Calculations on RbAgSe in No. 129 with PBEsol yield a Voigt–Reuss–Hill shear modulus of 12.79 GPa, a Young's modulus (Voigt–Reuss–Hill average) of 33.10 GPa, an elastic stiffness coefficient c11 of 52.79 GPa, an elastic stiffness coefficient c12 of 9.87 GPa and an elastic stiffness coefficient c13 of 19.59 GPa.

With PBEsol, we obtain for ordered LaSe0.75S0.25 in No. 221 a Voigt–Reuss–Hill shear modulus of 37.69 GPa, a Young's modulus (Voigt–Reuss–Hill average) of 97.79 GPa, an elastic stiffness coefficient c11 of 201.2 GPa, an elastic stiffness coefficient c12 of 20.06 GPa, an elastic stiffness coefficient c44 of 18.99 GPa and a VRH Poisson's ratio of 0.297.

Calculations on Ag2La3In in P4/mmm with PBEsol yield a Voigt–Reuss–Hill shear modulus of 13.74 GPa, a Young's modulus (Voigt–Reuss–Hill average) of 38.11 GPa, an elastic stiffness coefficient c11 of 63.13 GPa, an elastic stiffness coefficient c12 of 49.85 GPa, an elastic stiffness coefficient c13 of 53.99 GPa and an elastic stiffness coefficient c33 of 62.00 GPa.

Calculations on CaZn2GaSi in I4mm with PET-OMat-S (machine-learned potential) yield a Voigt–Reuss–Hill shear modulus of 42.24 GPa, a Young's modulus (Voigt–Reuss–Hill average) of 103.3 GPa, an elastic stiffness coefficient c11 of 115.6 GPa, an elastic stiffness coefficient c12 of 26.42 GPa, an elastic stiffness coefficient c13 of 34.98 GPa and an elastic stiffness coefficient c33 of 137.3 GPa.